Simulation summary

r2SCAN on HSE06 geometries gives Zr(Hf)–O(i) in hafnium(IV) oxide (HfO2) (space group Pca2_1) (charge +1, spin 1/2, about C1 symmetry, nucleus: O with 2 Hf at 2.06 to 2.10 Å and 1 Zr at 2.18 Å, 3.4 Å from the atom with the most spin) (remark: this charge is never the stable one; the electron may be partly the host's own; in a test radical the isotropic part was over 25% off the all-electron value) an isotropic part of the ¹⁷O hyperfine tensor of -5.85 MHz and an anisotropic ¹⁷O hyperfine coupling constant b (A∥ = a + 2b) of -5.04 MHz.
harmonic transition-state theory on optB88-vdW//rev-vdW-DF2 gives the dissociation of MoBr2* into MoBr* and Br* on Si-terminated hexagonal MoSi2(10-11) (remark: the same calculation in rev-vdW-DF2 missed its lab check on barriers) a log10 of the forward rate constant in s⁻¹ at 200 °C of 9.5, a log10 of the forward rate constant in s⁻¹ at 300 °C of 10.0 and a log10 of the forward rate constant in s⁻¹ at 400 °C of 10.4.
r2SCAN-D4/SMD//B3LYP-D4 gives the aqueous cleavage of the Si-O bond of SiF-O at a corner of the cage Si4O6, whose other corners bear H (a cluster model of SiO2) by water (helped by H3PO4) (3 further explicit waters, etchant at 1 mol/L, associative path) (remark: this method missed its lab check) a Δ‡G at 25 °C (greatest increase from the reactants or any preceding local minimum) of 31.7 kJ/mol and a per-bond log10 TST rate (rate in s⁻¹) for 1 M etchant at T = 25 °C of 7.2.
DFT-r2SCAN predicts that beryllium monoxide (BeO) (space group P6_3mc) (hexagonal wurtzite, shear plane (10-10), shear direction [-12-10], cell otherwise free to deform) has a G (small strain) of 166 GPa.
rev-vdW-DF2 predicts that CH3CH(CH3)OH* dissociation to CH3CH(CH2)OH* + H* on CO/Ru(0001) with 9.8 CO species/nm² (surface cell area 1.02 nm²) (remark: this method missed its lab check on clean surfaces' barriers) has an intrinsic activation energy of the surface step, from the adsorbed reactant of 1.01 eV and a ΔΔE_TS (covered − clean, each vs. gas phase) of 0.28 eV.
DFT-HSE06 gives Nb on Zr's site next to Si on Zr's site in monoclinic ZrO2 (space group P21/c) (in its lowest form at each charge) (remark: the supercell may bias an open shell's anisotropy; not checked against measurements) a ΔE^f (q = 0, hydrostatic, ΔV/V0 = -1.5%) of -32 meV, a ΔE^f (q = 0, hydrostatic, ΔV/V0 = +1.5%) of 30 meV, a formation enthalpy change of the defect in charge state 0 with -2% equibiaxial strain in the (001) plane of -388 meV, a formation enthalpy change of the defect in charge state 0 with +2% equibiaxial strain in the (001) plane of 179 meV, a formation energy change ΔE_form of the defect in charge state 0 (uniaxial stress ∥ [100], -1% strain) of 29 meV and a formation energy change ΔE_form of the defect in charge state 0 (uniaxial stress ∥ [100], +1% strain) of -34 meV.
HSE06-D3(BJ)//r2SCAN+rVV10 predicts that the etch step (*O)3SiF + HCl(g) → (*O)2SiClF + *OH (HCl breaking the Si-O back bond; once the site has reacted with 1 HF) on siloxane-terminated α-quartz SiO2(0001), bare (1.44 nm² surface cell) (remark: r2SCAN+rVV10 missed its lab check on barriers) has an activation energy from the adsorbed state of 1.42 eV, a transition state energy ETS referenced to the free reactants of 1.18 eV, a reverse activation energy of 0.36 eV and an Ea,overall (largest value of later-state energy minus earlier-state energy) of 1.42 eV.
LAK + Landauer transport gives Cu at the Σ5 (001) twist grain boundary in fcc Al (substituting for Al, 2.51 solute atoms per nm²) (remark: the same calculation in r2SCAN missed its lab check on pure metals' clean boundaries; the solute changed the boundary's structure; may not be converged) a ΔγGB (specific resistance change from the clean GB) of -0.002 fΩ m², an AR of 0.300 fΩ m², an electron reflection coefficient R (mean) of 30.1 % and a Landauer conductance per unit area of 1.004 ×10¹⁵ S/m².
BEEF-vdW on rescaled rev-vdW-DF2 geometries gives interstitial nitrogen beneath the stepped Rh(211) surface (most favorable subsurface site in the 2.15–4.3 Å depth range for the most weakly adsorbed atom at a coverage of 5.6 N atoms per nm² (4 per supercell), the rest left on the surface) (remark: the same calculation in rev-vdW-DF2 missed its lab check on pure metals; reference state: metastable, as a structure with two adatoms bonded lies lower) an energy with respect to surface-adsorbed N of 1.51 eV.
r2SCAN+rVV10 on rescaled rev-vdW-DF2 geometries predicts that subsurface interstitial H under the Co/Si-terminated CoSi2(110) surface (the most weakly bound atom of an adsorbed layer of 9.9 H atoms/nm² (8 per cell), with the others left on the surface, most stable site 2.15 to 4.3 Å deep) (remark: the same calculation in rev-vdW-DF2 missed its lab check on pure metals; reference state: metastable, as a structure with another adatom moved lies lower) has an energy with respect to surface-adsorbed H of 1.41 eV.
HSE06 on r2SCAN geometries predicts that an O atom (bonded to 1 In and 2 Ga; 3.04 Å from the defect) at an O vacancy holding one H (charge -1; as H on metal; the missing O was bonded to 1 In and 2 Ga; nearest metals Ga at 1.8 Å, Ga at 2.0 Å, In at 2.4 Å, Ga at 2.8 Å and In at 3.1 Å) in amorphous In-Ga-O with In:Ga = 2:1 (remark: such values missed their lab check; a learned potential made the glass; it may ionize in a larger cell; metals trap two of the electrons, and in HSE06 such forms are almost never as stable as charge +1) has a ¹⁷O quadrupolar coupling constant C_Q of 5.37 MHz.
transition-state theory on PBEsol with r2SCAN+rVV10's prefactor gives a single Mn adatom on the Ta(100) surface (remark: the same calculation in r2SCAN+rVV10 missed its lab check on barriers; functionals disagree on its spin) a site-to-site jump frequency per path along the easiest direction at 25 °C of 3.5e-09 s⁻¹, a site-to-site jump frequency per path along the easiest direction at 100 °C of 5.6e-05 s⁻¹, a site-to-site jump frequency per path along the easiest direction at 250 °C of 3.5 s⁻¹ and a site-to-site jump frequency per path along the easiest direction at 400 °C of 1600 s⁻¹.
a mean-field microkinetic model on RPBE//rev-vdW-DF2 (worse than guessing on published processes) gives thermal ALD of Ti5Si3 on Si/Ti-terminated Ti5Si3(0001) from Ti(CH3)Cl3, then Si3H8 (doses: 10 Pa for 2 s then 100 Pa for 10 s, with 5 s purges) (remark: this model missed its lab check; growth from the precursor alone may be false; the model has no sink for the precursor's carbon, so any that stays limits growth; saturation is unsure, as dense layers rebuild the surface; self-limited growth, off the film's composition; not yet steady) a net Si loading per cycle at T = 100 °C of 0.38 atoms/nm² and a net Ti loading per cycle at T = 100 °C of 0.19 atoms/nm².
RPBE on r2SCAN geometries gives the recoil ejection of W from the surface of pristine W(100) (kick at 25° to the outward normal, random open azimuth, to the outermost W (tied to the surface by 9 W-W bonds), 0.80 nm² in-plane cell, 0 K) (remark: the same calculation in r2SCAN missed its lab check on differences between elements' cohesive energies; the free atom's calculated spin isn't the real one's) a ΔE for removal of neutral W to infinity (all atoms frozen) of 7.39 eV.
r2SCAN+rVV10 gives the band of the bend of CH bonded to two C and two Mo (mixed with the skeletal bend at CH bonded to two C and two Mo; the 7th highest in wavenumber of 7 such; 3 modes per cell) at the reacting site after the step RuCp2 → Ru(C5H5)* + C5H5* on bare Mo(110) (1.1 nm² cell) (remark: such values missed their lab check in r2SCAN+rVV10; the product may have lower forms) a harmonic wave number of the lowest-energy mode in the band of 729 cm-1 and an upper end of the band's harmonic frequency range of 765 cm-1.
DFT-r2SCAN gives the chlorine-on-oxygen substitutional defect in InGaZnO4 (amorphous) (charge +1, as a chloride ion, with Cl bonded to Zn at 2.24 Å, Zn at 2.62 Å) (remark: a learned potential made the glass) a highest harmonic wavenumber of the defect with the host atoms frozen of 259 cm-1 and a Bader charge on that Cl atom of -0.65 e.
rev-vdW-DF2//r2SCAN+rVV10 gives the reaction ZrBr3* + F* + SiBr4(g) → ZrBr4* + SiFBr3(g) at a top Zr atom (originally bonded to 6 F) on amorphous ZrF4 (a-ZrF4) (1.39 nm² surface cell) (remark: not checked against measurements; a state may be metastable; one site of one small amorphous model) a reaction energy of the ligand's uptake of 0.44 eV.
RPBE ΔSCF on r2SCAN+rVV10 geometries predicts that a surface Ta atom (bonded to 5 N, and to Si of the adsorbate; 0.6 Å below the adsorbate-free surface's top heavy atom) beside intact adsorbed Si2Cl6 on distorted form of the adsorbate-free c-TaN(100) surface (areal coverage of 0.65 per square nanometer) (remark: its lab check passed, but had no case like this; the thin slab distorts; the surface is metastable, as it has a lower form; partly dissociated, with a bond stretched by over 18%; the slab is probably too thin, so it may be 0.4 eV off; its calibration, in a metal, may not carry over) has a Ta 4f7/2 core-level binding energy relative to EF (calibrated against one experimental peak) of 23.64 eV.
HSE06 ΔSCF on r2SCAN geometries predicts that an O atom (neighbours Ga at 1.90 Å (which has 4 O), Ga at 1.93 Å (3 O), Zn at 2.06 Å (4 O), Zn at 2.20 Å (4 O); 2.77 Å from the defect) at an O vacancy holding one H (charge +1; as H on metal; the missing O was bonded to 2 Ga and 1 Zn; nearest metals Ga at 1.8 Å, Ga at 2.7 Å, Zn at 3.0 Å, Zn at 3.5 Å and Ga at 3.6 Å) in amorphous Ga-Zn-O with Ga:Zn = 1:1 (remark: not checked against measurements; a learned potential made the glass; without the cell's charged background, about 0.2 eV higher per unit of positive charge) has a ΔBE(O 1s) relative to the O mean in the defect-free film of 0.93 eV.
r2SCAN molecular dynamics predicts that the Al knock-on in aluminium trifluoride (AlF3) (α-AlF3, PKA with 6 F neighbours, 176-atom cell, T = 0 K, launched ~3° off [10-10], 40° off the nearest bond, impact parameter 1.1 Å with the F atom 1.4 Å ahead, one run, PKA energy 81 eV) has a recoil atom kinetic energy after 408.01 fs of 0.09 eV and a recoil atom kinetic energy after 610.06 fs of 0.18 eV.
ωB97M-V//ωB97X-D3(BJ) gives the gas-phase ligand exchange PtH(MeCp)(CH3)2 + BH3 → PtH2(MeCp)(CH3) + BH2CH3 a transmission coefficient κ (Eckart tunneling, highest TS, 100 °C) of 1, a transmission coefficient κ (Eckart tunneling, highest TS, 200 °C) of 1, a transmission coefficient κ (Eckart tunneling, highest TS, 300 °C) of 1 and a transmission coefficient κ (Eckart tunneling, highest TS, 400 °C) of 1.
rev-vdW-DF2 predicts that the CH3CHNCH3 adsorbate on a Ni/Si-terminated NiSi(010) slab (bulk axes b < a < c) (remark: this method missed its lab check) has an adsorbate binding energy (negative = attractive) of -2.23 eV and an E_f [CH4(g)/NH3(g)/H2(g) reference] of 1.23 eV.
DFT-PBEsol gives substitutional Mn on Co sites at the CoSi(001)/TiN(111) interface (B20 CoSi, Ti-terminated TiN) (one impurity atom per 1.15 nm², near-coincidence match of 6:15 surface cells, in-plane rotation 0°, misfit accommodated by straining TiN 1.5% and -2.4%) (remark: the same calculation in r2SCAN missed its lab check; an idealized interface, with no sites tried inside the TiN; the interface was relaxed in a higher electronic state; the conductor would break within itself first) a change in Griffith work of interfacial separation per solute atom (Rice-Wang, negative if embrittling), solute on the CoSi fracture surface of 0.19 eV.
HSE06 ΔSCF on r2SCAN+rVV10 geometries gives an F atom (bonded to Ti of the surface; F-surface Ti 1.95 Å) of reacted NF3 (split into NO (with O from the slab, with no bond to the surface) and 3 × F (on Ti)) on clean anatase TiO2(101) (areal coverage of 0.86 per square nanometer) (remark: its lab check passed, but had no case like this; other products may be lower; less sure, as electrons probably drifted into a level that the hole pulls down) an EB(F 1s) (adsorbate-free surface E_vac = 0, calibrated to one experimental line) of 689.83 eV.